r²SCAN+rVV10 predicts that Rh2Pd3Bi4 (P63/mmc) has an energy of formation of -0.20 eV/atom.
r2SCAN gives Fe2BaP4 (I4/mmm, No. 139) an energy of formation of -0.57 eV/atom.
r²SCAN+rVV10 gives AuSbTe3 (R-3m, No. 166) an energy of formation of -0.09 eV/atom.
r²SCAN+rVV10 predicts that PtY2Se4 (P21/c, No. 14) has an energy of formation of -1.47 eV/atom.
r2SCAN predicts that V4PtGa3 (P-4m2) has an energy of formation of -0.39 eV/atom.
r2SCAN gives CrTmGe (Amm2, No. 38) an energy of formation of -0.64 eV/atom.
r²SCAN+rVV10 predicts that InAlSnO4 (Pnma) has an energy of formation of -2.08 eV/atom.
HSE06 gives ReSiO4 (C2/m, No. 12) an energy of formation of -2.05 eV/atom.
r²SCAN+rVV10 gives PdP2S4 (P21/c, No. 14) (no spin) an energy of formation of -0.23 eV/atom.
r2SCAN predicts that Al2Ga3Fe6Nb (P2/m, No. 10) has an energy of formation of -0.11 eV/atom.
r2SCAN predicts that Mo2MgO4 (Fd-3m, No. 227) has an energy of formation of -2.07 eV/atom.
r²SCAN+U gives calcium ferrate(IV) (CaFeO3) (R-3c, No. 167) an energy of formation of -2.22 eV/atom.